{"compound": "Mo", "space_group": "Im-3m", "system": "adsorbed atomic N on the (110) surface, unreconstructed, with the step along [1-11], on the vicinal (5 4 -1) surface with terraces 11.5 Å wide, one N per 8.1 Å of step", "method": "DFT-PBEsol", "remark": "not checked against measurements", "binding energy to the step (from its best terrace site to its best step site, positive if it gathers at steps) [eV]": -0.12, "change in the step energy per length (on moving the N from the terrace to the step) [meV/Å]": 15, "log10 of the ratio of its best step site's occupancy to its best terrace site's (dilute Boltzmann estimate at 25 °C)": -2.1, "log10 of the ratio of its best step site's occupancy to its best terrace site's (dilute Boltzmann estimate at 200 °C)": -1.3, "log10 of the ratio of its best step site's occupancy to its best terrace site's (dilute Boltzmann estimate at 400 °C)": -0.9}
{"compound": "copper", "space_group": "Fm-3m", "system": "adsorbed S* on the (111) facet, unreconstructed, with the A step (close-packed, with a square microfacet), on the vicinal (557) surface with terraces 12.4 Å wide, one S per 7.6 Å of step", "method": "r2SCAN+rVV10 on rescaled PBEsol geometries", "remark": "not checked against measurements", "binding energy to the step (from its best terrace site to its best step site, positive if it gathers at steps) [eV]": 0.49, "change in the step energy per length (on moving the S from the terrace to the step) [meV/Å]": -64, "log10 of the ratio of its best step site's occupancy to its best terrace site's (dilute Boltzmann estimate at 25 °C)": 8.2, "log10 of the ratio of its best step site's occupancy to its best terrace site's (dilute Boltzmann estimate at 200 °C)": 5.2, "log10 of the ratio of its best step site's occupancy to its best terrace site's (dilute Boltzmann estimate at 400 °C)": 3.6}